Computed values

According to r²SCAN, one excess Fe atom in hydrogenated a-SiCN at 39 at.% H (charge state q = 0, lowest-energy site per supercell, averaged over supercells) (remark: this method missed its lab check; the glass is a bond-switching model) has a distance from Fe to its nearest atom of 1.73 Å.